First-principles data

Compound & Case & Method & Remark & Energy of segregation from the centre of the film (negative if favourable) [eV per Sc] \\
\hline
a free-standing (0001) film of 7 cation layers cut from wurtzite (P63mc) AlN & 2×2 cell, with 3 × (OH⁻ added on the positive face and H⁺ added on the negative face), doped with 1 Sc for Al per 33 Å² cell, dopants in the outermost cation layer at the polarization's positive face & r²SCAN+rVV10 & this method missed its lab check; includes a lasting rearrangement of the host & -2.001 \\
M-phase (P21/c) ZrO2 (001) film with 6 layers of metal ions and vacuum on both sides & 2×1 surface cell, unpassivated surfaces, 2 Sc_Zr and 1 V_O per 54 Å² supercell, dopants in the first (outermost) cation layer & LDA on r²SCAN+rVV10 geometries & the same calculation in r2SCAN+rVV10 missed its lab check; the doped film is only metastable with the dopants in the middle; includes a rearrangement of a face with the dopants in the middle & -0.758 \\